Task: estimate the Boltzmann equation in r2SCAN result for the titanium oxide TiO₂ (space group Fd-3m, cubic) (temperature: 300).
Answer: mean width of the phonons, as a share of their frequency, at 300 K by the Boltzmann equation in r2SCAN 47.4 %

Q: What does DFT-r2SCAN give for the magnesium mercury zinc sulfide MgHg₂ZnS₄ (space group Pc, monoclinic)?
A: The volume is 23 Å³/atom.

Q: What does DFT-r2SCAN give for Cs2LiYF6 (space group Fm-3m)?
A: The energy of formation is -3.6 eV/atom.

Q: What does DD-r2SCANH with spin-orbit coupling give for tetragonal YOCl (space group P4/nmm)?
A: The excess of the least direct gap over the band gap by DD-r2SCANH is 0.00 eV.

Task: estimate the DFT-r2SCAN result for the lanthanum niobium oxide LaNbO₄ (space group Cmc2₁, orthorhombic).
Answer: energy of formation -3.4 eV/atom

Task: estimate the DFT-r2SCAN result for BeMg₄O₂₅Si₁₀ (space group Cc, monoclinic).
Answer: energy of formation -3.0 eV/atom

Q: What does DFT-r2SCAN give for F₆GeHg₃ (space group P2/m, monoclinic)?
A: The calculated Kane energy of the transition across the least direct gap is 4.19 eV.

Q: What does r2SCAN+U give for calcite-type FeBO3 (space group R-3c)?
A: The net moment is 0.0 μB/atom.

Task: estimate the DFT-r2SCAN result for AsKP₂Zn₄ (space group R-3m, rhombohedral).
Answer: energy of formation -0.4 eV/atom

Q: What does r2SCAN+rVV10 give for SiTeTi (space group I4/mmm, tetragonal)?
A: The net moment is 0.0 μB/atom.

Q: What does anisotropic Eliashberg theory in PBEsol give for LiScIrSn intermetallic (space group F-43m, cubic)?
A: The superconducting temperature by anisotropic Eliashberg theory is 0.3 K.

Q: What does DFT-r2SCAN give for IKO₃ (space group R3c, rhombohedral)?
A: The density is 4.00 g/cm³, the energy above competing phases is -93 meV/atom and the cohesive energy is 3.12 eV/atom.
Measurements on IKO3 (triclinic, P1) find a density of 3.89 g/cm³.

Task: estimate the DFT-r2SCAN result for BNa₃O₃ (space group Cmc2₁, orthorhombic).
Answer: bulk modulus 52 GPa, shear modulus 30 GPa and Young's modulus 75 GPa

Q: What does DFT-HSE06 give for B₂CaMgO₆Rb₂ (space group P-3m1, trigonal)?
A: The static permittivity is 10.

Q: What does r2SCAN with spin-orbit coupling give for BaGaGeH (space group P3m1, trigonal)?
A: The band gap with spin-orbit coupling in r2SCAN is 0.38 eV.

Task: estimate the r2SCAN+rVV10 result for MgTeO4 (space group Cmmm).
Answer: density 5.43 g/cm³, energy above competing phases 23 meV/atom and cohesive energy 4.44 eV/atom

Q: What does DFT-PBEsol give for Ca₄Cd₃ intermetallic (space group I4/mmm, tetragonal)?
A: The resistivity at 300 K of a square wire 8 nm wide is 21.6 μΩ cm.

Task: estimate the DFT-PBEsol result for Y₂TiAl₃ intermetallic (space group R-3m, rhombohedral) (wavelength: 555, thickness: 10).
Answer: least plasma energy over polarisations 2.47 eV, ratio of the second-greatest to the greatest of the three principal plasma energies 0.95, reflectance at 555 nm 55 %, plasmonic quality −ε1/ε2 at 555 nm 0.13, lightness L* 79 and redness a* 1

Task: estimate the r2SCAN+rVV10 result for K4NaBi2 (space group R-3m).
Answer: energy of formation -0.5 eV/atom

Task: estimate the PBEsol, with the gap widened to HSE06's result for the potassium magnesium phosphide KMgP (space group P4/nmm, tetragonal) (carriers: electrons).
Answer: electronic permittivity with the gap widened to HSE06's 5.4 and static permittivity with the gap widened to HSE06's 10.6

Q: What does DFT-r2SCAN give for CdZnGe2O6 (space group C2/c)?
A: The energy of formation is -1.7 eV/atom.

Task: estimate the phonons alone in r2SCAN, at 300 K result for the radium palladium arsenide RaPdAs (space group P6₃/mmc, hexagonal).
Answer: mean free path of electrons at 300 K in r2SCAN 5.3 nm

Task: estimate the r2SCAN+rVV10 result for Cs₂F₂H₂Sr (space group I4/mmm, tetragonal).
Answer: volume 24 Å³/atom

Task: estimate the DFT (LDA) result for the silver palladium chloride Ag₂PdCl₆ (space group R-3, rhombohedral).
Answer: density 4.83 g/cm³